First-principles data

Crystal; Space group; System; Theory; Remark; Result
Si2 Ti1; No. 63; free-standing (001) slab, 1.78 nm thick,, thickness of 10 atomic planes; r²SCAN; this method missed its lab check on elements' work functions; work function 4.47 eV
gas-phase dissociation Hdmamp → CH2NMe2 + (CH3)2COH; -; parent molecule: 1-dimethylamino-2-methyl-2-propanol; CCSD(T)//ωB97X-D3(BJ); not checked against measurements; D_0 3.34 eV
Ga2O3 (amorphous); -; "O atom (bonded to 3 Ga; 3.66 Å from the defect) at an O vacancy holding one H (charge -1; as H on metal; the missing O was bonded to 3 Ga; nearest metals Ga at 1.9 Å, Ga at 1.9 Å, Ga at 2.0 Å, Ga at 2.6 Å and Ga at 3.2 Å)"; HSE06 on r2SCAN geometries; "such values missed their lab check; a learned potential made the glass; metals trap two of the electrons"; ¹⁷O quadrupole coupling C_Q (eQV_zz/h) 6.34 MHz
amorphous indium-gallium oxide (1:2 In:Ga); -; "metal with the most spin at an O vacancy holding one H (charge 0; with one electron trapped on metals)"; HSE06 on r2SCAN geometries; "not checked against measurements; a learned potential made the glass; this method's Ga and In couplings were 30 to 70% too small in two measured radicals; the isotropic part lacks core polarization; such forms are almost never the stable ones; some sites may ionize in a larger cell; some sites have a separate and much higher structure than the next lower charge's"; "isotropic ⁶⁹Ga hyperfine coupling, mean over 14 sites where that is Ga 2486 MHz; lowest isotropic ⁶⁹Ga hyperfine coupling constant among 14 sites where that is Ga 1362 MHz; isotropic ⁶⁹Ga hyperfine coupling, highest of 14 sites where that is Ga 3888 MHz; 1σ of the ⁶⁹Ga Fermi-contact hyperfine coupling across 14 sites where that is Ga 819 MHz"